Simulation summary

Crystal; Space group; Case; Functional; Remark; Result
single Zn adatom on α-quartz SiO2(0001) with 9.7 geminal silanols per nm²; -; -; HSE06+D3(BJ)//r²SCAN+rVV10; "the same calculation in r2SCAN+rVV10 missed its lab check on metal adatoms; the adatom is only metastable, as it can react with the surface"; ΔE_ads from the free atom (negative = exothermic) -0.221 eV
Si(100)-(2×1):H with one H per dimer atom; -; etch step (*Si)2(*SiH)Si• + SF6(g) → (*Si)2(*SiH)SiF + SF5(g) (the dangling bond taking F from SF6), supercell cross-section 1.18 nm²; HSE06-D3(BJ)//r²SCAN+rVV10; "this method missed its lab check on barriers; semilocal DFT tends to lower or remove radicals' barriers"; "activation barrier relative to the adsorbed reactants 0.59 eV; ETS (relative to separated reactants) 0.36 eV; reverse barrier from the adsorbed products 1.99 eV; overall reaction barrier, taken as the greatest climb from any state to a later one on the energy profile including desorption 0.59 eV"
indium gallium zinc oxide; P2/m; complex formed by a missing Zn atom and a substitutional N impurity at the O site, cations ordered, O site, first shell of 2 Ga + 2 Zn with mean distance 2.03 Å, m_tot = 0 μB at q = -1 and 1 μB at q = -2, metastable (not lowest-energy) state at q = -1; DD-r²SCAN + one-dimensional multiphonon theory with HSE06 coupling; "one charge is never the lowest (negative U); a lower electronic state was found; near or past the s-wave limit, so it only shows fast capture; such values missed their lab check badly, and real capture can be far faster"; direct multiphonon-emission cross section for valence-band hole capture at room temperature, q = -2 6.5e-14 cm²
amorphous Ga2O3; -; "O atom (neighbours Ga at 1.83 Å (which has 4 O), Ga at 1.92 Å (4 O), Ga at 1.98 Å (5 O); 1.82 Å from the defect) at an O vacancy (charge +2; the missing O was bonded to 3 Ga; nearest metals Ga at 2.0 Å, Ga at 2.2 Å, Ga at 2.6 Å, Ga at 3.1 Å and Ga at 3.4 Å)"; r²SCAN with half a core hole; "such values missed their lab check; a learned potential made the glass"; "chemical shift of the O K absorption edge onset vs. the same atom with the defect absent -0.04 eV; O K-edge XANES centroid shift (same atom, with defect minus without) -0.08 eV"
TiI4* dissociation to TiI3* and I* on N(CH3)2-precovered (3.7 nm⁻²), Si-terminated C54-TiSi2(111); -; cell cross-section 1.36 nm^2; harmonic transition-state theory on rev-vdW-DF2; "this method missed its lab check on clean surfaces' barriers; the surface itself rearranges; the layer rearranges into a higher form than its reference, and a lower one may exist; may be too fast, as any rise to the separated fragments isn't counted"; "log10(kf/s⁻¹) at 200 °C -2.4; log10(kf/s⁻¹) at 300 °C 0.1; log10(kf/s⁻¹) at 400 °C 1.8; base-10 logarithm of the reaction probability per incident gas molecule at 300 °C, if not blocked by the layer -10.5"
free-standing (111) slab of polar orthorhombic (Pca21) HfO2 with 2 cation layers; -; [001] polar axis, 1×2 in-plane cell, O²⁻ excess on the positive side and deficit on the negative side of 1 each per 90 Å² cell, sides defined by the as-cut polarization; LDA on r²SCAN+rVV10 geometries; "not checked against measurements; the film left that phase as it relaxed, and what it became depends on the search"; "surface excess energy per unit area relative to the parent crystal, averaged over both sides 1.373 J/m²; excess energy over the monoclinic bulk crystal (space group P21/c) 1010.8 meV per cation; energy of the modified slab minus that of the bare slab, per pair of charges added to the faces -1.712 eV; vacuum level (VL) offset of the +P face with respect to the −P face 0.03 eV"
hafnium zirconate; Pc; complex formed by H in an interstitial position and a substitutional La impurity at the Zr site, polar orthorhombic phase, Hf and Zr in alternate (001) planes, charge -2, atom: Zr with 7 O at 2.10 to 2.34 Å and 1 H at 2.12 Å, 2.1 Å from the defect; r²SCAN ΔSCF; such values missed their lab check, which had only other elements; "Zr 3d binding energy shift with respect to the pristine bulk -0.39 eV; initial-state component of the zirconium 3d XPS chemical shift, referenced to the defect-free host -0.23 eV; screening contribution to the Zr 3d binding-energy shift with respect to the pristine crystal -0.16 eV"
Al2O3 layer on the (0001) surface of Al0.25Ga0.75N; -; "Ga atom (bonded to 3 N at 1.93 to 1.95 Å and 1 O at 1.94 Å; bonded to the added O; 1.6 Å into the Al0.25Ga0.75N from the interface at the N face (000-1) of Al0.25Ga0.75N) at an N dangling bond (backed by two Ga and one Al) with O in place of the N (charge 0; 1.2 Å into the Al0.25Ga0.75N from the interface at the N face (000-1) of Al0.25Ga0.75N) in a stack"; HSE06; "one small model of the interface; the glass has partly ordered"; ground-state IAO charge of Ga 0.92 e
reaction Rh(MeCp)(chd)* → Rh(cyclo[CH2CHCHCHCHCH])(MeCp)* + H* on Rh(111) precovered with 1.3 (MeCp) per nm²; -; 1.57 nm² cell, chd: 1,3-cyclohexadiene; optB88-vdW//rev-vdW-DF2; the same calculation in rev-vdW-DF2 missed its lab check on clean surfaces' barriers; "activation energy (Ea) relative to the adsorbed reactant state 0.68 eV; TS energy shift, covered minus clean surface, gas-referenced 0.18 eV"
splitting of chemisorbed CH3 into adsorbed CH2 and a hydrogen adatom on Si-terminated Mo5Si3(110); -; -; harmonic transition-state theory on RPBE//rev-vdW-DF2; the barrier may be too low, as DFT didn't follow the whole path; "log10(kf/s⁻¹) at 200 °C 4.3; log10(kf/s⁻¹) at 300 °C 5.9; log10(kf/s⁻¹) at 400 °C 6.9; log10 of the backward rate constant in site⁻¹ s⁻¹ at 300 °C and unit coverages 4.6"
Ta; Im-3m; Ru on Ta's site at the 1/2⟨111⟩ 71° mixed dislocation, Burgers vector 1/2⟨111⟩, line along ⟨111⟩, glide plane (110), one defect per 8.5 Å of line; PBEsol; -; "distance between Ru and its closest neighboring atom at the core 2.49 angstrom; q_Löwdin(Ru) at the dislocation core 0.17 e; distance from the dislocation core center to the most stable site 1.4 angstrom; percentage excess in Voronoi volume at its preferred site in the pristine core -4.4 %"
aqueous Hf–O cleavage intermediate of Hf(OH)3-OHf(OH)3 (cluster model for HfO2) with F⁻ as the attacking species; -; "4 further explicit waters, etchant at 1 mol/L, a path on which the metal first binds the new group; at this point: with the bond whole and a new group other than water on the metal"; ωB97M-V/SMD//B3LYP-D4; -; "Wiberg bond index of the Hf–O bond to the leaving group 0.46; intrinsic atomic orbital (IAO) charge on the Hf center 1.75 e; partial charge on the leaving oxygen from intrinsic atomic orbital analysis -0.82 e; WBI of the newly formed Hf–F bond 0.62"